IrAl in Pm-3m, (111) cleavage, split across an interplanar gap of 0.86 Å, exposing aluminum on one face and iridium on the opposite face by DFT (r2SCAN) (remark: r2SCAN probably overstates the clean faces' magnetism) -> cohesive stress at a rigid separation of 1.4 Å 21.8 GPa, cohesive stress at a rigid separation of 1.9 Å 12.6 GPa, cohesive stress at a rigid separation of 2.6 Å 4.53 GPa, cohesive stress at a rigid separation of 3.6 Å 1.19 GPa